First-principles data

Compound  Case  Method  Remark  Result
wurtzite-structure AlN with 4.17% of its cation sites occupied by Y  relaxed lattice parameters and positions (zero stress), one Al₄₆Y₂N₄₈ SQS, no configurational averaging  r²SCAN  -  c-axis longitudinal speed of sound under open-circuit conditions 10.63 km s⁻¹
CuAl2-type RhZr₂  r2SCAN-optimized geometry  r²SCAN + Boltzmann transport with a constant mean free path  not checked against measurements; the lattice has imaginary phonons at 295 K in one or more functionals  transverse orbital magnetoresistance ratio averaged over three axes for field times mean free path of 100 T nm 2.1 %; transverse orbital magnetoresistance ratio averaged over three axes for field times mean free path of 1000 T nm 57 %; longitudinal orbital MR (three-axis average, field × mean free path = 100 T nm) 1.1 %; longitudinal orbital MR (three-axis average, field × mean free path = 1000 T nm) 22 %
beta-ZrF₄ (1̄11)  reaction Zr* + 4 F* + 2 Hhfac(g) → Zr vacancy + ZrF2(hfac)2(g) + 2 HF(g) at a top Zr atom (originally bonded to 6 F), simulation cell with a 1.80 nm² cross-section parallel to the surface  rev-vdW-DF2//r²SCAN+rVV10  r2SCAN+rVV10 missed its lab check on which materials etch  total reaction energy per atom removed 1.81 eV
In-Ga-O in the amorphous phase (In:Ga at. ratio 1:1)  Ga atom (bonded to 5 O; 2.76 Å from the defect) at interstitial H (charge -1; as H on metal; nearest metals Ga at 1.6 Å, Ga at 2.0 Å, Ga at 2.8 Å, In at 3.2 Å and In at 3.2 Å)  HSE06 on r²SCAN geometries  such values missed their lab check; a learned potential made the glass; usually not the lowest form at this charge  ⁷¹Ga quadrupolar coupling constant C_Q -13.6 MHz